DFT results

With HSE06@PBE, we obtain for the (0001) facet of alpha-quartz O₂Si (P3₂21) (11.0 Å film) a calculated electronic band gap of 5.55 eV. Experimentally, bulk O2Si (quartz, P3121) has a band gap of 9.0 eV (approximate). Calculations on CoCu2Al (R-3m) with vdW-DF-C09 yield an electronic DOS in a window of about ±0.4 eV centered on the Fermi energy of 0.701 states/eV per atom, a spin polarization near the Fermi level of -45.85 % and a largest atomic spin magnetic moment of 1.551 μ_B. With r2SCAN+D3(BJ)-ATM, we obtain for Te on the Sb site in Al₄AsP₂Sb (R3m) (1 in 4) a ΔE_sub of 0.23 eV. With GGA-PBEsol, we obtain for the (001) surface of CoCu5 (P2/m) (18.5 Å film) a surface energy γ of 1.70 J m-2.